Simulation summary

- COOH* → CO2* + H* on Hf/N-terminated HfN(100): harmonic transition-state theory on r2SCAN+rVV10//rev-vdW-DF2 (remark: the same calculation in rev-vdW-DF2 missed its lab check on barriers) log10 of the forward rate constant in s⁻¹ (200 °C) 3.8, log10 of the forward rate constant in s⁻¹ (300 °C) 5.4, log10 of the forward rate constant in s⁻¹ (400 °C) 6.5, log10 of the backward rate constant in s⁻¹ (300 °C, per site at unit coverages) -3.7
- reaction Al(N(CH3)2)(iPr-amd)* → Al(N(CH3)2)* + iPr-amd* on Al/Cu-terminated θ-CuAl2(101), iPr-amd: N,N'-diisopropylacetamidinate: harmonic transition-state theory on rev-vdW-DF2 (remark: this method missed its lab check on barriers; the saddle has no imaginary mode on a rigid slab; the surface itself rearranges; the barrier may be too low, as DFT didn't follow the whole path; DFT didn't follow the whole path) log10 of the forward rate constant in s⁻¹ (200 °C) -4.2, log10 of the forward rate constant in s⁻¹ (300 °C) -1.3, log10 of the forward rate constant in s⁻¹ (400 °C) 0.7, log10 of the backward rate constant in s⁻¹ (300 °C, per site at unit coverages) 3.3
- reaction Ir(acac)3* → Ir(CH3C(O)CC(CH3)O)(acac)2* + H* on Ir(211) precovered with 2.2 B per nm², 1.82 nm² cell, acac: acetylacetonate: harmonic transition-state theory on r2SCAN+rVV10//rev-vdW-DF2 (remark: the same calculation in rev-vdW-DF2 missed its lab check on clean surfaces' barriers; may be too fast, as any rise to the separated fragments isn't counted) log10 of the forward rate constant in s⁻¹ (200 °C) 3.1, log10 of the forward rate constant in s⁻¹ (300 °C) 4.9, log10 of the forward rate constant in s⁻¹ (400 °C) 6.1, log10 of the reaction probability per collision from the gas (300 °C) 0.0
- the reaction Ru(C6H6)(chd)* → Ru(cyclo[CCHCHCHCHCH])(chd)* + H* on Al-terminated RuAl(100) precovered with 1.9 CH3CH(CH2)CH3 per nm², 1.61 nm² cell, chd: 1,3-cyclohexadiene: harmonic transition-state theory on r2SCAN+rVV10//rev-vdW-DF2 (remark: the same calculation in rev-vdW-DF2 missed its lab check on clean surfaces' barriers; the barrier may be too low, as DFT didn't follow the whole path; may be too fast, as any rise to the separated fragments isn't counted) log10 of the forward rate constant in s⁻¹ (200 °C) 7.9, log10 of the forward rate constant in s⁻¹ (300 °C) 8.8, log10 of the forward rate constant in s⁻¹ (400 °C) 9.4